1. (101) tetragonal Ga2O6Sr3 surface (I4/mmm, tetragonal), 3.8 Å film: vdW-DF2 E_vac − E_CBM 3.42 eV
2. HfTeSe4, sheet: r²SCAN+D3(BJ) E_vac − E_CBM 4.55 eV
3. (11-20) rhombohedral CuInS2 surface (R3m, rhombohedral), 7.8 Å film: DFT-HSE06 E_vac − E_CBM 4.17 eV [lab value: CuInS2 (chalcopyrite, I-42d): electron affinity = 4.04 eV]
4. (100) orthorhombic KP surface (P212121, orthorhombic), 9.0 Å film: DFT-HSE06 E_vac − E_CBM 2.30 eV
5. (11-20) trigonal IMgO6Tl surface (P312, trigonal), 10.4 Å film: DFT-HSE06 E_vac − E_CBM 6.72 eV
6. monoclinic ordered Sb2Se0.5Te2.5 (P2/m, monoclinic), 2D slab, 1 layer: r²SCAN+rVV10 E_vac − E_CBM 4.29 eV
7. (11-20) rhombohedral KO3Ta surface (R-3, rhombohedral), 5.4 Å film: HISS E_vac − E_CBM 1.14 eV
8. monoclinic Cl2HTl (P21/m, monoclinic), 2D slab, 2 layers: HISS+SOC E_vac − E_CBM 3.44 eV
9. Al2SSe2 (Imm2), (110) surface, 10.8 Å film: SCAN E_vac − E_CBM 3.90 eV
10. (010) orthorhombic Cl3Li2Tl surface (Immm, orthorhombic), 12.8 Å film: DFT-r2SCAN E_vac − E_CBM 2.67 eV
11. (11-20) rhombohedral Br6K3La surface (R-3, rhombohedral), 12.4 Å film: DFT-PBEsol E_vac − E_CBM 3.03 eV
12. CaO2, slab model of the (001) surface, about 14 Å thick: DFT-HSE06 E_vac − E_CBM 0.96 eV